Compound	Space group	Case	Functional	Remark	Result	observed
In2SiGeO7	Cm	-	AM05	doubtful	hole mass (harmonic mean over directions) 2.334 m_e	-
AlN	P63/mmc	+1.5% uniaxial strain along [11-20]	revTPSS	-	hole mass (harmonic mean over directions) 0.634 m_e; energy relative to the unstrained cell 3.046 meV/atom; uniaxial stress, positive in tension 7.715 GPa	-
Cd2HgF6	Immm, No. 71	-	LDA	doubtful	hole mass (harmonic mean over directions) 4.556 m_e	-
Cu2AlGaO4	P-3m1, No. 164	-3% biaxial strain in (0001), no Poisson relaxation	TPSS	doubtful	hole mass (harmonic mean over directions) 1.881 m_e	-
Ti2N2O	Cmc21, No. 36	+1.5% biaxial strain in (010), no Poisson relaxation	GLLB-SC	doubtful	hole mass (harmonic mean over directions) 2.673 m_e	-
PbTiO3	R3m	-	WC	-	hole mass (harmonic mean over directions) 0.563 m_e	-
TiO2	P42/nmc, No. 137	P = 16 GPa	PBEsol	-	hole mass (harmonic mean over directions) 0.998 m_e	TiO2 (anatase, I41/amd) at ambient pressure: hole mass = 0.8 m_e
In4SiGe3O14	R-3m, No. 166	uniaxially strained by -2% along [1-100]	PBE	doubtful	hole mass (harmonic mean over directions) 2.470 m_e	-
Mg2ZrGeO6	R3, No. 146	-	PBE	doubtful	hole mass (harmonic mean over directions) 4.524 m_e	-
SnSiO4	I41/amd, No. 141	-	PBE	-	hole mass (harmonic mean over directions) 2.494 m_e	-
BaSr2Ti3O9	P-3m1	+1% biaxial strain in the (0001) plane	PBE	-	hole mass (harmonic mean over directions) 1.200 m_e; energy relative to the unstrained cell 2.524 meV/atom; mean in-plane stress, positive in tension 3.451 GPa	-
ScInN2	C2, No. 5	-	LAK	-	hole mass (harmonic mean over directions) 0.755 m_e	-
SnGeSe4	-	ultrathin sheet, both in-plane lattice constants changed by -1.2%	PBE	doubtful: the gap is so narrow that the bands may be inverted	hole mass (harmonic mean over directions) 0.334 m_e	-
InGa3N4	Pm	-1% uniaxial strain along [010]	PBE	-	hole mass (harmonic mean over directions) 0.298 m_e; energy relative to the unstrained cell 0.957 meV/atom; uniaxial stress, positive in tension -2.341 GPa	-
Ta3NbN4O4	Cm, No. 8	-	LDA	doubtful	hole mass (harmonic mean over directions) 1.175 m_e	-
AlTaO4	C2/m, No. 12	-	PBE	-	hole mass (harmonic mean over directions) 2.815 m_e	-